DFT results

r²SCAN+U+rVV10 gives triclinic TlPbFe2I8 [P1, #1] a cell volume per atom of 41.7 Å3/atom.
r²SCAN predicts that ScRhIn2 [I4/mmm] has an In 5p electron count per atom (filled states) of 2.1 and an occupied In 5p band center relative to the Fermi level of -3.27 eV.
r²SCAN with spin–orbit coupling gives K2SiSeS2 [C2/m] an electronic band gap at the r2SCAN+SOC level of 2.74 eV.
r²SCAN predicts that cubic Ta3Al [Pm-3n, #223] has an imaginary part of the interband dielectric function at 3 eV of 15 and an imaginary part of the interband dielectric function at 5 eV of 9.6.
r²SCAN predicts that monoclinic Na3MnSc2S6 [C2/m, #12] has a μ_0M_s of 0.20 T and a Fermi-level spin polarization of 100 %.
r²SCAN gives tetragonal Mn2FeNi [P4mm, #99] an absorption cross section per unit volume of a small sphere in water from 400 to 700 nm of 15 μm²/μm³ and an absorption cross section per unit volume of a small sphere in water from 700 to 1350 nm of 3.8 μm²/μm³.
r²SCAN gives orthorhombic LiH2PO4 [Pna21, #33] a m_e* along a of 0.55 m_e, an effective mass of electrons along the crystallographic b axis of 0.56 m_e and an effective electron mass in the c direction of 0.58 m_e.
r²SCAN shifted to the HSE06 gap gives orthorhombic K2Na2Sb2F10·3H2O [Cmcm, #63] a n (E ∥ a, λ = 589 nm) of 1.55, a refractive index n_b at 589 nm of 1.54 and a refractive index for 589 nm light polarised parallel to the c-axis of 1.52.
r²SCAN gives tetragonal La2AgSn [P4/mmm, #123] a N_5d(E_F) of La in states/(eV·La atom) of 0.96, a N_4f(E_F) of La in states/(eV·La atom) of 0.090, a N_4d(E_F) of Ag in states/(eV·Ag atom) of 0.059, a N_5s(E_F) of Sn in states/(eV·Sn atom) of 0.018 and a N_5p(E_F) of Sn in states/(eV·Sn atom) of 0.30.
r²SCAN predicts that orthorhombic V2Rh3Cu [Cmmm, #65] has a magnetization M of 0.00 Bohr magnetons per atom.
r²SCAN predicts that monoclinic MgPtZn11 [C2/m, #12] has a spectral width of the indefinite-permittivity range of 0.00 eV and an average interband ε₂ between 800 and 2500 nm of 67.
r²SCAN+U gives monoclinic NiPdAlF6 [C2/c, #15] a B/G of 3.21, a speed of sound (longitudinal) of 4.41 km s⁻¹, a transverse sound velocity of 2.07 km s⁻¹, an average speed of sound of 2.33 km s⁻¹, a Debye temperature of 296 K and a lower limit of lattice thermal conductivity of 0.87 W/(m K).
r²SCAN+rVV10 gives monoclinic C4H6CuO6 [P21/c, #14] a principal EFG component V_zz at the Cu site of -14.7 ×10²¹ V/m², a η_Q(Cu) of 0.35, a Cu quadrupolar coupling magnitude of 78.3 MHz and a highest pure quadrupole resonance frequency of copper of 40.0 MHz.
r²SCAN gives monoclinic PdAu4Zn [C2/m, #12] a real relative permittivity (n² − k²) at 633 nm of -11 and an imaginary permittivity ε″ at 633 nm of 12.
r²SCAN+U+rVV10 shifted to the HSE06 gap gives monoclinic CaMn5Br12 [C2/m, #12] a n_∞ of 1.92, an electronic dielectric constant of 3.68, a RI at 589 nm of 1.96, a birefringence Δn at long wavelengths of 0.040, a Δn(589 nm) of 0.044 and an Abbe no. of 30.
r²SCAN predicts that orthorhombic Nb14IrPd [Cmmm, #65] has a Fermi-level density of states g(E_F) in the presence of SOC of 0.91 per eV per atom.